Relaxed structures from a DFT study of W on Al's site in GaAlSb2 (P-4m2)

They can include metastable forms and reference structures, such as a clean host or a free molecule. Learned potentials proposed many of the starting structures, and made any amorphous part.

A periodic cell (Al11Ga12Sb24W, charge +3), relaxed in r2SCAN+rVV10 with forces of up to 0.12 eV/Å left:
48
Lattice="-4.3383 -8.6766 -6.1288 4.3383 -8.6766 6.1288 -8.6766 4.3383 6.1288" pbc="T T T"
Al -6.565 -6.513 -3.01
W -2.196 -6.471 -3.024
Sb -2.176 -13.013 -1.513
Sb -6.527 -8.696 -1.527
Sb -2.169 -8.624 -1.548
Sb -6.514 -4.313 -1.531
Sb -2.141 -4.308 -1.523
Ga -8.691 -4.415 -0.052
Ga -4.406 -8.676 0.034
Ga -4.385 -4.361 0.021
Sb -4.318 -10.853 1.506
Sb -0.008 -10.83 1.54
Sb -8.664 -6.523 1.523
Sb -4.322 -6.514 1.532
Sb -0.003 -6.501 1.548
Sb -4.371 -2.173 1.498
Sb 0.027 -15.181 1.574
Sb -8.792 -2.187 1.562
Sb -0.028 -2.154 1.552
Al -6.49 -10.839 3.037
Al -10.834 -6.536 3.024
Al -2.176 -10.827 3.063
Al -6.5 -6.521 3.056
Al -2.176 -6.512 3.082
Al -6.508 -2.194 3.096
Al -2.215 -2.189 3.07
Sb -6.512 -13.002 4.575
Sb -6.513 -8.693 4.587
Sb -2.169 -8.69 4.616
Sb 2.149 -8.659 4.632
Sb -6.495 -4.369 4.6
Sb -2.165 -4.346 4.601
Sb -6.484 0.002 4.583
Ga -0.016 -8.675 6.14
Ga -8.661 -8.599 6.1
Ga -4.352 -8.606 6.083
Ga -4.322 -4.339 6.114
Ga -0.006 -4.33 6.121
Ga -4.345 -0.033 6.138
Ga -8.657 4.282 6.085
Ga -8.614 -4.325 6.156
Ga -8.592 -0.002 6.163
Sb -4.301 -6.5 7.65
Sb 0.02 -6.499 7.623
Sb -4.329 -2.194 7.659
Al -6.478 -6.445 9.143
Al -2.134 -6.507 9.185
Al -6.485 -2.164 9.187

A periodic cell (Al11Ga12Sb24W, charge +1, atomic moments summing to 1.7 μB), relaxed in r2SCAN+rVV10 with forces of up to 0.13 eV/Å left:
48
Lattice="-4.3383 -8.6766 -6.1288 4.3383 -8.6766 6.1288 -8.6766 4.3383 6.1288" pbc="T T T"
Al -6.522 -6.506 -3.036
W -2.166 -6.5 -3.02
Sb -2.163 -13.019 -1.514
Sb -6.519 -8.683 -1.53
Sb -2.181 -8.704 -1.516
Sb -6.524 -4.323 -1.525
Sb -2.178 -4.3 -1.511
Ga -4.336 -13.011 -0.002
Ga -4.38 -8.676 0.025
Ga -8.698 -4.372 -0.017
Ga -4.376 -4.343 0.017
Sb 0.019 -15.183 1.543
Sb -4.335 -10.852 1.521
Sb -0.005 -10.838 1.524
Sb -8.67 -6.521 1.512
Sb -4.336 -6.508 1.529
Sb -0.004 -6.503 1.532
Sb -8.705 -2.171 1.524
Sb -4.354 -2.169 1.522
Sb -0.018 -2.167 1.524
Al -10.843 -6.536 3.026
Al -6.51 -10.84 3.054
Al -2.173 -10.834 3.067
Al -6.509 -6.503 3.062
Al -2.171 -6.502 3.072
Al -6.51 -2.178 3.087
Al -2.185 -2.174 3.069
Sb -6.514 -13.01 4.584
Sb -6.501 -8.675 4.591
Sb -2.161 -8.675 4.605
Sb 2.163 -8.669 4.617
Sb -6.498 -4.347 4.606
Sb -2.162 -4.337 4.6
Sb -6.502 0.005 4.594
Ga -0.003 -8.681 6.138
Ga -8.655 -8.644 6.117
Ga -4.338 -8.647 6.111
Ga -8.653 -4.326 6.134
Ga -4.325 -4.336 6.124
Ga -8.648 -0.003 6.134
Ga -4.343 -0.016 6.126
Ga -8.667 4.313 6.112
Sb -4.316 -6.501 7.644
Sb 0.017 -6.506 7.639
Sb -4.341 -2.177 7.648
Al -6.493 -6.472 9.155
Al -2.149 -6.508 9.187
Al -6.504 -2.167 9.188

A periodic cell (Al11Ga12Sb24W, charge -1), relaxed in r2SCAN+rVV10 with forces of up to 0.14 eV/Å left:
48
Lattice="-4.3383 -8.6766 -6.1288 4.3383 -8.6766 6.1288 -8.6766 4.3383 6.1288" pbc="T T T"
Al -2.192 -10.846 -3.08
Al -6.518 -6.502 -3.066
W -2.192 -6.501 -3.061
Sb -2.189 -8.649 -1.561
Sb -2.179 -4.361 -1.557
Sb -2.175 -13.008 -1.535
Sb -6.511 -8.665 -1.526
Sb -6.517 -4.334 -1.529
Ga -4.338 -13.012 -0.002
Ga -4.329 -8.682 0.015
Ga -0.033 -8.691 -0.01
Ga -8.689 -4.328 -0.007
Ga -4.334 -4.325 0.002
Ga -0.02 -4.324 -0.015
Sb 0.018 -15.2 1.544
Sb -4.356 -10.854 1.531
Sb -0.013 -10.862 1.51
Sb -8.699 -6.51 1.503
Sb -4.361 -6.496 1.524
Sb -0.017 -6.503 1.504
Sb -4.361 -2.16 1.53
Sb -0.021 -2.166 1.507
Sb -8.737 -2.172 1.552
Al -6.53 -10.844 3.062
Al -2.174 -10.849 3.061
Al -6.532 -6.494 3.055
Al -2.178 -6.492 3.05
Al 2.139 -6.505 3.059
Al -6.531 -2.166 3.065
Al -2.181 -2.151 3.064
Sb -6.523 -13.019 4.582
Sb -6.516 -8.665 4.58
Sb -2.167 -8.666 4.577
Sb 2.161 -8.684 4.588
Sb -6.52 -4.335 4.605
Sb -2.17 -4.327 4.595
Sb -6.519 0.006 4.592
Ga -8.674 -8.692 6.118
Ga -4.335 -8.697 6.111
Ga -0.003 -8.684 6.122
Ga -4.345 -4.341 6.123
Ga -4.35 -0.004 6.118
Sb -4.348 -6.515 7.629
Sb -0.006 -6.514 7.637
Sb -4.36 -2.172 7.645
Al -6.516 -6.508 9.173
Al -2.182 -6.508 9.178
Ga -4.349 -4.347 12.241

A periodic cell (Al11Ga12Sb24W, charge -1, atomic moments summing to 1.5 μB), relaxed in r2SCAN+rVV10 with forces of up to 0.14 eV/Å left:
48
Lattice="-4.3383 -8.6766 -6.1288 4.3383 -8.6766 6.1288 -8.6766 4.3383 6.1288" pbc="T T T"
Ga -4.336 -8.665 -6.118
Al -6.603 -6.504 -3.038
Sb -2.146 -8.616 -1.58
Sb -2.151 -4.387 -1.581
Sb -2.166 -13.002 -1.524
Sb -6.499 -8.672 -1.514
Sb -6.508 -4.334 -1.517
Ga -4.337 -13.006 0.004
Ga 0.004 -13.027 0.009
Ga -4.3 -8.678 -0.002
Ga -0.02 -8.694 -0.006
Ga -8.665 -4.316 0.024
Ga -4.301 -4.33 -0.015
Ga -0.019 -4.319 -0.006
Sb -0.014 -10.862 1.527
Sb -4.35 -10.848 1.533
Sb -8.665 -6.512 1.522
Sb -4.341 -6.497 1.521
Sb 0.007 -6.505 1.509
Sb -4.304 -2.162 1.524
Sb 0.018 -2.153 1.526
Sb -0.102 -15.186 1.574
Sb -8.63 -2.178 1.609
Al -2.16 -6.497 3.049
W -10.886 -2.162 2.982
Al -2.177 -10.858 3.068
Al 2.156 -10.852 3.05
Al -6.516 -10.848 3.074
Al -10.831 -6.495 3.057
Al -6.5 -6.504 3.073
Al 2.157 -6.505 3.066
Al -6.44 -2.165 3.089
Al -2.146 -2.149 3.068
Sb -6.506 -13.012 4.613
Sb -6.503 -8.676 4.606
Sb -2.163 -8.672 4.578
Sb 2.171 -8.685 4.605
Sb -6.503 -4.338 4.613
Sb -2.159 -4.33 4.592
Sb -6.511 0.006 4.608
Ga -4.317 -8.722 6.137
Ga -0.004 -8.682 6.126
Ga -4.33 -4.348 6.128
Ga -4.338 -0.002 6.129
Sb -4.358 -6.524 7.638
Sb -0.057 -6.509 7.641
Sb -4.344 -2.176 7.652
Al -2.208 -6.503 9.203

A periodic cell (Al11Ga12Sb24W, charge -3), relaxed in r2SCAN+rVV10 with forces of up to 0.12 eV/Å left:
48
Lattice="-4.3383 -8.6766 -6.1288 4.3383 -8.6766 6.1288 -8.6766 4.3383 6.1288" pbc="T T T"
W -2.446 -6.521 -3.269
Al -2.159 -10.733 -3.023
Al -6.545 -6.511 -3.017
Sb -2.126 -4.541 -1.654
Sb -2.186 -12.957 -1.572
Sb -2.099 -8.473 -1.617
Sb -6.465 -8.675 -1.476
Sb -6.478 -4.349 -1.483
Ga -4.312 -13.021 0.028
Ga -8.668 -8.66 0.009
Ga -4.205 -8.68 0.001
Ga -0.048 -8.696 0.027
Ga -4.211 -4.328 -0.024
Ga -0.072 -4.283 -0.002
Ga -8.638 -4.276 0.072
Sb -0.236 -15.183 1.347
Sb -0.002 -10.89 1.535
Sb -8.666 -6.504 1.547
Sb -4.332 -6.491 1.534
Sb 0.042 -6.485 1.5
Sb -4.314 -2.162 1.541
Sb 0.035 -2.117 1.537
Sb -4.338 -10.856 1.551
Sb -8.794 -2.183 1.701
Al -2.129 -6.5 3.045
Al -2.159 -10.884 3.086
Al 2.152 -10.946 3.084
Al -6.506 -10.85 3.089
Al -6.485 -6.494 3.089
Al 2.154 -6.5 3.091
Al -6.503 -2.154 3.06
Al -2.139 -2.128 3.075
Sb 2.168 -8.728 4.548
Sb -6.478 -13.022 4.619
Sb -6.478 -8.67 4.616
Sb -2.144 -8.676 4.582
Sb -6.516 -4.321 4.628
Sb -2.139 -4.326 4.6
Sb -6.524 -0.004 4.631
Ga 0.026 -8.688 6.129
Ga -8.688 -8.631 6.081
Ga -4.329 -4.35 6.128
Ga -4.291 -8.77 6.181
Sb -4.364 -6.526 7.643
Sb -0.036 -6.527 7.673
Sb -4.337 -2.17 7.664
Al -2.212 -6.517 9.212
Ga -4.342 -4.38 12.211

A periodic cell (Al11Ga12Sb24W, charge -3, atomic moments summing to 1.3 μB), relaxed in r2SCAN+rVV10:
48
Lattice="-4.3383 -8.6766 -6.1288 4.3383 -8.6766 6.1288 -8.6766 4.3383 6.1288" pbc="T T T"
Al -6.498 -6.517 -3.076
Al -2.178 -10.755 -3.029
Sb -2.206 -12.978 -1.571
Sb -2.158 -4.475 -1.561
Sb -6.465 -8.65 -1.482
Sb -2.143 -8.537 -1.549
Sb -6.45 -4.366 -1.518
Ga -0.035 -13.052 -0.029
Ga -8.672 -8.653 0
Ga -0.043 -8.714 0.032
Ga -8.625 -4.314 -0.001
Ga -4.261 -4.291 0.033
Ga -0.056 -4.272 0.013
Ga -4.25 -8.701 0.053
Sb -0.023 -15.197 1.502
Sb 0.004 -10.912 1.517
Sb -8.686 -6.495 1.536
Sb -4.35 -6.483 1.531
Sb 0.018 -6.484 1.487
Sb 0.006 -2.114 1.538
Sb -4.36 -10.898 1.566
Sb -8.698 -2.18 1.561
Sb -4.338 -2.11 1.571
Al -2.147 -6.479 3.029
W -10.882 -2.171 2.98
Al -6.527 -10.871 3.091
Al -2.154 -10.891 3.068
Al 2.155 -10.938 3.083
Al -6.506 -6.5 3.079
Al 2.137 -6.505 3.072
Al -6.522 -2.14 3.079
Al -2.154 -2.115 3.089
Sb -2.141 -8.663 4.539
Sb -6.503 -13.041 4.613
Sb -6.512 -8.679 4.598
Sb 2.171 -8.717 4.556
Sb -6.532 -4.324 4.616
Sb -2.172 -4.322 4.599
Sb -6.533 0.021 4.627
Ga -4.295 -8.734 6.106
Ga 0.011 -8.677 6.115
Ga 4.323 -8.668 6.11
Ga -4.356 -4.349 6.133
Ga -0.004 -4.349 6.138
Sb -4.367 -6.536 7.628
Sb -0.019 -6.524 7.649
Sb -4.352 -2.166 7.654
Al -2.201 -6.513 9.183

A periodic cell (Al11Ga12Sb24W, charge -2, atomic moments summing to 0.6 μB), relaxed in r2SCAN+rVV10 with forces of up to 0.11 eV/Å left:
48
Lattice="-4.3383 -8.6766 -6.1288 4.3383 -8.6766 6.1288 -8.6766 4.3383 6.1288" pbc="T T T"
Al -6.574 -6.507 -3.058
Al -2.177 -10.803 -3.049
Sb -2.145 -8.56 -1.602
Sb -2.162 -4.448 -1.605
Sb -2.181 -12.992 -1.539
Sb -6.495 -8.666 -1.513
Sb -6.51 -4.34 -1.523
Ga -0.012 -13.027 -0.001
Ga -4.272 -8.676 -0.006
Ga -0.048 -8.697 0
Ga -8.671 -4.323 0.016
Ga -4.289 -4.324 -0.022
Ga -0.053 -4.308 -0.016
Sb -0.088 -15.198 1.526
Sb -4.368 -10.854 1.528
Sb -0.02 -10.873 1.525
Sb -8.689 -6.516 1.521
Sb -4.36 -6.49 1.515
Sb 0 -6.496 1.498
Sb -4.323 -2.155 1.527
Sb 0.01 -2.151 1.518
Sb -8.68 -2.18 1.586
Al -2.17 -6.49 3.033
W -10.91 -2.166 2.95
Al -6.532 -10.851 3.071
Al -2.189 -10.863 3.061
Al 2.142 -10.887 3.073
Al -6.516 -6.496 3.067
Al 2.135 -6.504 3.073
Al -6.482 -2.157 3.068
Al -2.154 -2.138 3.063
Sb -6.518 -13.02 4.602
Sb -6.516 -8.67 4.595
Sb -2.169 -8.664 4.564
Sb 2.16 -8.697 4.583
Sb -6.526 -4.328 4.609
Sb -2.171 -4.326 4.588
Sb -6.53 0.007 4.605
Ga -4.323 -8.723 6.127
Ga -0.006 -8.681 6.12
Ga 4.322 -8.684 6.121
Ga -4.349 -4.346 6.123
Ga -0.006 -4.338 6.13
Ga -4.347 0.002 6.118
Sb -4.38 -6.522 7.63
Sb -0.056 -6.515 7.643
Sb -4.363 -2.173 7.648
Al -2.222 -6.508 9.19

A periodic cell (Al11Ga12Sb24W, charge -2, atomic moments summing to 2.1 μB), relaxed in r2SCAN+rVV10 with forces of up to 0.12 eV/Å left:
48
Lattice="-4.3383 -8.6766 -6.1288 4.3383 -8.6766 6.1288 -8.6766 4.3383 6.1288" pbc="T T T"
Al -2.176 -10.781 -3.067
Al -6.543 -6.511 -3.077
Sb -2.213 -12.978 -1.57
Sb -2.172 -4.424 -1.565
Sb -6.49 -8.655 -1.504
Sb -2.16 -8.609 -1.516
Sb -6.485 -4.355 -1.533
Ga -0.016 -17.326 -0.011
Ga -0.043 -13.044 -0.033
Ga -8.685 -8.661 -0.008
Ga -4.302 -8.704 0.041
Ga -0.031 -8.709 0.029
Ga -8.655 -4.303 -0.016
Ga -4.301 -4.309 0.008
Ga -0.051 -4.283 -0.002
Sb -0.057 -15.175 1.524
Sb -0.008 -10.899 1.516
Sb -8.687 -6.489 1.514
Sb -4.354 -6.492 1.524
Sb 0.011 -6.485 1.488
Sb -8.681 -2.166 1.549
Sb -4.342 -2.131 1.544
Sb -0.008 -2.123 1.531
Sb -4.372 -10.885 1.561
Al -2.156 -6.483 3.025
W -10.884 -2.196 3.002
Al -6.539 -10.866 3.081
Al -2.169 -10.877 3.057
Al 2.151 -10.908 3.053
Al -6.515 -6.505 3.065
Al 2.142 -6.502 3.056
Al -6.515 -2.151 3.07
Al -2.17 -2.128 3.076
Sb -2.153 -8.663 4.536
Sb -6.521 -13.037 4.598
Sb -6.526 -8.68 4.59
Sb 2.165 -8.703 4.569
Sb -6.538 -4.332 4.602
Sb -2.187 -4.326 4.587
Sb -6.536 0.012 4.611
Ga -4.311 -8.728 6.088
Ga -0.005 -8.676 6.107
Ga -4.365 -4.352 6.122
Ga -0.022 -4.338 6.124
Sb -4.371 -6.54 7.618
Sb -0.042 -6.516 7.636
Sb -4.356 -2.171 7.641
Al -2.214 -6.516 9.178

A periodic cell (Al11Ga12Sb24W, atomic moments summing to 0.9 μB), relaxed in r2SCAN+rVV10 with forces of up to 0.11 eV/Å left:
48
Lattice="-4.3383 -8.6766 -6.1288 4.3383 -8.6766 6.1288 -8.6766 4.3383 6.1288" pbc="T T T"
Al -6.521 -6.503 -3.037
W -2.17 -6.498 -3.028
Sb -2.158 -13.012 -1.517
Sb -6.509 -8.674 -1.519
Sb -2.179 -8.686 -1.544
Sb -6.513 -4.327 -1.522
Sb -2.165 -4.319 -1.54
Ga -4.33 -13.008 0.001
Ga -4.343 -8.682 0.023
Ga -0.008 -8.685 -0.002
Ga -13.002 -4.345 -0.001
Ga -8.686 -4.336 -0.009
Ga -4.34 -4.333 0.006
Ga 0.003 -4.331 0.006
Sb -4.34 -10.853 1.533
Sb -0.002 -10.851 1.522
Sb -8.677 -6.51 1.506
Sb -4.343 -6.5 1.529
Sb 0.001 -6.509 1.522
Sb -8.714 -2.166 1.545
Sb -4.362 -2.167 1.532
Sb -0.02 -2.165 1.528
Sb 0.023 -15.191 1.57
Al -10.847 -6.528 3.033
Al -6.515 -10.845 3.063
Al -2.165 -10.845 3.067
Al -6.516 -6.498 3.06
Al -2.167 -6.497 3.061
Al 2.167 -6.505 3.064
Al -6.52 -2.173 3.091
Al -2.187 -2.161 3.074
Sb -6.512 -13.018 4.587
Sb -6.508 -8.669 4.585
Sb -2.158 -8.671 4.589
Sb 2.175 -8.676 4.614
Sb -6.506 -4.344 4.612
Sb -2.16 -4.333 4.599
Sb -6.513 0.006 4.6
Ga -8.656 -8.677 6.128
Ga -4.333 -8.677 6.106
Ga 0 -8.686 6.131
Ga -4.329 -4.341 6.126
Ga -4.345 -0.008 6.125
Sb -4.323 -6.514 7.636
Sb 0.013 -6.511 7.639
Sb -4.343 -2.175 7.647
Al -6.495 -6.481 9.159
Al -2.158 -6.511 9.186

A periodic cell (Al11Ga12Sb24W, atomic moments summing to 2.3 μB), relaxed in r2SCAN+rVV10 with forces of up to 0.12 eV/Å left:
48
Lattice="-4.3383 -8.6766 -6.1288 4.3383 -8.6766 6.1288 -8.6766 4.3383 6.1288" pbc="T T T"
Ga -4.339 -8.673 -6.114
Al -6.612 -6.507 -3.04
Sb -2.164 -8.637 -1.554
Sb -2.17 -13.012 -1.519
Sb -6.514 -8.678 -1.522
Sb -2.182 -4.372 -1.548
Sb -6.519 -4.329 -1.524
Ga -0.001 -13.01 0.011
Ga -4.336 -8.677 -0.004
Ga -8.675 -4.351 0.009
Ga -4.343 -4.33 -0.001
Sb -4.348 -10.848 1.52
Sb -0.018 -10.846 1.523
Sb -8.657 -6.52 1.523
Sb -4.338 -6.505 1.516
Sb 0 -6.505 1.515
Sb -8.567 -2.173 1.549
Sb -4.288 -2.158 1.516
Sb 0.018 -2.164 1.519
Sb -0.102 -15.18 1.578
W -10.832 -2.162 2.97
Al -6.512 -10.845 3.069
Al -2.185 -10.844 3.065
Al 2.154 -10.844 3.051
Al -10.827 -6.506 3.05
Al -6.495 -6.512 3.076
Al -2.168 -6.502 3.056
Al 2.16 -6.508 3.064
Al -6.415 -2.171 3.087
Al -2.14 -2.163 3.069
Sb -6.512 -13.005 4.618
Sb -6.507 -8.684 4.615
Sb -2.166 -8.673 4.593
Sb 2.166 -8.676 4.615
Sb -6.494 -4.343 4.607
Sb -2.168 -4.336 4.594
Sb -6.503 0.002 4.605
Ga -4.327 -8.672 6.129
Ga -0.007 -8.674 6.133
Ga -8.675 -4.338 6.118
Ga -4.33 -4.344 6.133
Ga -0.008 -4.334 6.127
Ga -8.679 0.005 6.115
Ga -4.34 -0.013 6.134
Sb -0.06 -6.503 7.642
Sb -4.349 -6.509 7.655
Sb -4.345 -2.179 7.657
Al -2.199 -6.502 9.213

A periodic cell (Al11Ga12Sb24W, charge +2, atomic moments summing to 1.1 μB), relaxed in r2SCAN+rVV10 with forces of up to 0.13 eV/Å left:
48
Lattice="-4.3383 -8.6766 -6.1288 4.3383 -8.6766 6.1288 -8.6766 4.3383 6.1288" pbc="T T T"
Al -6.551 -6.509 -3.029
W -2.192 -6.489 -3.042
Sb -2.165 -13.013 -1.51
Sb -6.518 -8.692 -1.518
Sb -2.175 -8.679 -1.528
Sb -6.518 -4.318 -1.516
Sb -2.154 -4.303 -1.521
Ga -4.336 -13.01 -0.005
Ga -4.378 -8.674 0.025
Ga -8.694 -4.387 -0.033
Ga -4.364 -4.355 0.012
Sb -4.333 -10.851 1.518
Sb -0.001 -10.826 1.534
Sb -8.671 -6.524 1.519
Sb -4.331 -6.512 1.533
Sb 0.009 -6.501 1.54
Sb -4.351 -2.179 1.511
Sb -0.006 -2.162 1.533
Sb -0.013 -15.185 1.55
Sb -8.712 -2.178 1.552
Al -6.503 -10.841 3.047
Al -10.837 -6.525 3.038
Al -2.172 -10.835 3.057
Al -6.508 -6.508 3.057
Al -2.167 -6.507 3.064
Al -6.497 -2.184 3.083
Al -2.184 -2.175 3.056
Sb -6.515 -13.013 4.585
Sb -6.508 -8.681 4.592
Sb -2.166 -8.685 4.615
Sb 2.162 -8.665 4.624
Sb -6.5 -4.354 4.609
Sb -2.16 -4.342 4.603
Sb -6.497 0 4.597
Ga -0.003 -8.681 6.136
Ga -8.66 -8.618 6.108
Ga -4.347 -8.645 6.1
Ga -8.648 -4.317 6.139
Ga -4.324 -4.33 6.111
Ga -8.633 0.005 6.143
Ga -4.343 -0.021 6.127
Ga -8.665 4.306 6.097
Sb -4.325 -6.503 7.643
Sb 0.001 -6.509 7.638
Sb -4.34 -2.184 7.664
Al -6.491 -6.462 9.162
Al -2.16 -6.509 9.179
Al -6.5 -2.161 9.2

A periodic cell (Al23Ga24Sb48W, charge +1, atomic moments summing to 1.7 μB), relaxed in r2SCAN+rVV10:
96
Lattice="8.6766 0 -12.2576 4.3383 13.0149 -6.1288 8.6766 4.3383 12.2576" pbc="T T T"
Sb 10.846 8.676 -13.783
Sb 10.831 13.006 -13.781
Sb 15.181 13.019 -13.777
Ga 8.69 4.373 -12.278
Ga 13.015 8.686 -12.267
Ga 12.977 13.024 -12.24
Sb 8.688 2.172 -10.738
Sb 8.67 6.52 -10.738
Sb 13.028 6.518 -10.741
Sb 8.676 10.845 -10.738
Sb 13.016 10.847 -10.733
Sb 17.358 15.189 -10.719
Al 6.497 2.168 -9.17
W 10.845 2.174 -9.186
Al 10.848 6.525 -9.223
Al 10.838 10.837 -9.197
Al 15.184 10.848 -9.193
Al 15.184 15.182 -9.184
Sb 6.496 4.348 -7.658
Sb 6.506 8.677 -7.654
Sb 15.189 8.678 -7.654
Sb 6.504 13.011 -7.672
Sb 10.85 13.006 -7.651
Sb 15.183 13.012 -7.651
Sb 10.842 4.339 -7.649
Sb 10.849 8.669 -7.646
Ga 8.664 12.981 -6.151
Ga 8.638 4.33 -6.113
Ga 13.047 4.331 -6.119
Ga 8.674 8.67 -6.136
Ga 13.023 8.676 -6.133
Ga 13.018 13.012 -6.126
Ga 17.351 13.012 -6.128
Sb 4.337 2.169 -4.61
Sb 8.67 2.169 -4.589
Sb 4.337 6.504 -4.611
Sb 8.685 6.508 -4.606
Sb 13.011 6.508 -4.611
Sb 4.328 10.834 -4.607
Sb 8.684 10.836 -4.608
Sb 13.019 10.841 -4.609
Sb 17.349 10.842 -4.612
Sb 13.006 15.181 -4.607
Sb 17.345 15.18 -4.608
Al 6.494 2.168 -3.057
Al 6.502 6.513 -3.074
Al 10.849 6.503 -3.06
Al 15.186 6.503 -3.068
Al 6.506 10.83 -3.09
Al 10.854 10.838 -3.068
Al 15.189 10.846 -3.065
Al 19.519 10.857 -3.078
Al 15.177 15.181 -3.063
Al 19.512 15.179 -3.067
Al 10.853 15.183 -3.042
Sb 2.171 4.345 -1.543
Sb 6.513 4.345 -1.526
Sb 10.848 4.337 -1.52
Sb 15.181 4.341 -1.519
Sb 6.513 8.679 -1.522
Sb 10.851 8.674 -1.524
Sb 15.184 8.672 -1.525
Sb 10.854 13.005 -1.526
Sb 15.182 13.013 -1.525
Ga 8.679 4.336 0.002
Ga 13.015 4.335 0.006
Ga 4.332 4.371 -0.023
Ga 8.685 8.674 -0.004
Ga 13.019 8.673 0.002
Ga 8.707 13.026 0.017
Ga 13.021 13.011 0.003
Ga 17.354 13.024 -0.01
Sb 4.325 2.168 1.516
Sb 8.687 6.506 1.518
Sb 13.023 6.505 1.522
Sb 8.671 10.843 1.517
Sb 13.01 10.842 1.519
Sb 13.013 15.182 1.518
Al 6.52 6.516 3.059
Al 10.853 6.509 3.067
Al 10.844 10.852 3.059
Al 15.177 10.853 3.059
Al 10.859 15.182 3.073
Al 15.182 15.174 3.054
Sb 6.52 4.348 4.6
Sb 10.844 4.337 4.598
Sb 10.845 8.681 4.597
Sb 10.841 13.013 4.608
Ga 8.685 4.337 6.131
Ga 13.002 4.337 6.131
Ga 8.681 8.675 6.125
Ga 13.006 8.676 6.127
Ga 13.014 13.007 6.121
Ga 13.024 17.322 6.113
Sb 8.673 6.508 7.648
Al 10.843 6.509 9.182

A periodic cell (Al23Ga24Sb48W, charge -1), relaxed in r2SCAN+rVV10 with forces of up to 0.26 eV/Å left:
96
Lattice="8.6766 0 -12.2576 4.3383 13.0149 -6.1288 8.6766 4.3383 12.2576" pbc="T T T"
Al 10.851 10.849 -15.321
Sb 10.85 8.677 -13.781
Sb 10.846 13.015 -13.777
Sb 15.185 13.045 -13.826
Ga 8.678 4.329 -12.254
Ga 8.68 8.672 -12.259
Ga 13.019 8.674 -12.252
Ga 8.68 13.013 -12.26
Ga 13.031 13.013 -12.262
Sb 8.71 2.164 -10.709
Sb 8.68 6.51 -10.737
Sb 13.017 6.504 -10.738
Sb 8.678 10.842 -10.736
Sb 13.015 10.845 -10.731
Sb 17.354 15.177 -10.739
Al 6.51 2.169 -9.193
W 10.832 2.182 -9.186
Al 6.515 6.503 -9.191
Al 10.848 6.512 -9.194
Al 10.848 10.841 -9.192
Al 15.185 10.842 -9.19
Sb 10.85 4.31 -7.685
Sb 6.509 8.676 -7.655
Sb 6.511 13.011 -7.656
Sb 10.85 13.01 -7.656
Sb 15.187 13.017 -7.655
Sb 6.508 4.337 -7.648
Sb 10.845 8.677 -7.647
Sb 15.186 8.673 -7.648
Ga 4.342 4.335 -6.128
Ga 8.692 4.34 -6.132
Ga 13.004 4.339 -6.13
Ga 4.343 8.672 -6.13
Ga 8.677 8.676 -6.125
Ga 13.015 8.673 -6.125
Ga 8.682 13.023 -6.125
Ga 13.017 13.016 -6.133
Ga 17.357 13.013 -6.132
Sb 4.345 2.166 -4.606
Sb 8.677 2.169 -4.605
Sb 4.341 6.504 -4.605
Sb 8.682 6.51 -4.603
Sb 13.018 6.508 -4.6
Sb 4.338 10.837 -4.61
Sb 8.68 10.842 -4.607
Sb 13.012 10.847 -4.61
Sb 17.352 10.848 -4.604
Sb 13.019 15.184 -4.605
Sb 17.358 15.181 -4.606
Al 2.175 2.168 -3.061
Al 6.515 2.168 -3.063
Al 10.85 2.172 -3.07
Al 2.17 6.506 -3.063
Al 6.513 6.507 -3.064
Al 10.849 6.51 -3.059
Al 15.182 6.508 -3.058
Al 6.507 10.836 -3.067
Al 10.844 10.849 -3.063
Al 15.178 10.847 -3.066
Al 10.849 15.183 -3.061
Al 15.187 15.185 -3.065
Sb 2.172 4.341 -1.526
Sb 6.511 4.34 -1.525
Sb 10.85 4.337 -1.521
Sb 15.185 4.333 -1.527
Sb 6.508 8.672 -1.522
Sb 10.846 8.679 -1.52
Sb 15.185 8.68 -1.525
Sb 10.845 13.013 -1.518
Sb 15.185 13.016 -1.525
Ga 0.001 0.003 0
Ga 4.343 4.321 0.005
Ga 8.68 4.337 0
Ga 13.021 4.337 0
Ga 8.677 8.672 0.005
Ga 13.018 8.674 0.001
Ga 8.658 13.002 -0.006
Ga 13.013 13.009 -0.003
Sb 8.674 6.504 1.529
Sb 13.016 6.505 1.525
Sb 8.681 10.837 1.53
Sb 13.019 10.844 1.526
Sb 13.01 15.176 1.524
Sb 4.301 2.163 1.564
Al 6.503 6.503 3.068
Al 10.846 6.506 3.065
Al 10.848 10.841 3.067
Al 10.836 15.182 3.06
Al 15.183 15.186 3.063
Sb 6.51 4.338 4.612
Sb 10.844 4.338 4.608
Sb 10.844 8.674 4.61
Sb 10.85 13.013 4.604
Ga 8.674 4.335 6.133
Ga 8.677 8.673 6.137
Sb 8.678 6.504 7.66
